Simulation summary

Calculations on CoPdSi2(100) in P21 (film 9.2 angstroms in thickness) with PBE yield an E_vac − EF of 4.6 eV.
With PBE, we obtain for VW2Si6(001) in Immm (film 9.5 angstroms in thickness) an E_vac − EF of 4.9 eV.
Calculations on niobium monophosphide(110) in I41md (film 3.5 angstroms in thickness) with LDA yield an E_vac − EF of 4.6 eV.
Calculations on a two-dimensional crystal of Hf2Zr2Se5Te3 in Pm (layer count 2) with PBE+D3(BJ) (remark: doubtful) yield an E_vac − EF of 4.9 eV.